DFT results

Within SCAN, hexagonal TaFeS2Te2 (space group P-6m2, #187) (remark: doubtful: it includes the strain energy of another functional's geometry) is found to have a formation energy from the elements of -0.22 eV/atom.

Within PW91, an isolated sheet of rhenium molybdenum sulfide ReMoS4 is found to have a formation energy from the elements of -0.61 eV/atom.

cubic perovskite TiPbO3 (optimization started from an orthorhombic Pmmm cell) was studied in MS2, where its formation energy from the elements equals -2.48 eV/atom. Experiment gives TiPbO3 (macedonite, P4mm) a formation enthalpy of -1198.7 kJ/mol (298.15 K).

orthorhombic Cd3Mg2S4Se (space group Imm2, #44) was studied in DFT (PBEsol), where its formation energy from the elements equals -0.88 eV/atom.

Within DFT (r2SCAN), melilite-type MgSr2Si2O7 is found to have a formation energy from the elements of -3.29 eV/atom. In experiments on it, the formation enthalpy is -921.74 kcal/mol (298 K).

rhombohedral scandium lutetium oxide ScLuO3 (space group R32, #155) was studied in DFT (PBEsol) (remark: doubtful: it includes the strain energy of another functional's geometry), where its formation energy from the elements equals -3.56 eV/atom.

Within DFT (r2SCAN), tetragonal tin mercury sulfide SnHgS2 (space group P-4m2, #115) is found to have a formation energy from the elements of -0.12 eV/atom.

Within PBE+D3(BJ), As4S3Te3 (space group P2/m) is found to have a formation energy from the elements of -0.06 eV/atom.

Within DFT (PBE), hexagonal nickel germanide Ni2Ge (space group P63/mmc, #194) is found to have a formation energy from the elements of -0.28 eV/atom. Measurements on Ni2Ge (Pnma) find a formation enthalpy of -110.1 kJ/mol.

InScAl2O6 (space group Cm) was studied in DFT (LDA) (remark: doubtful: it includes the strain energy of another functional's geometry), where its formation energy from the elements equals -3.00 eV/atom.

cubic platinum bismuth selenide Pt3Bi2Se2 (space group I213, #199) was studied in DFT (r2SCAN) (remark: doubtful: it includes the strain energy of another functional's geometry), where its formation energy from the elements equals -0.34 eV/atom.

Within rev-vdW-DF2, trigonal Ge2Pb5C5 (space group P3m1, #156) is found to have a formation energy from the elements of 1.37 eV/atom.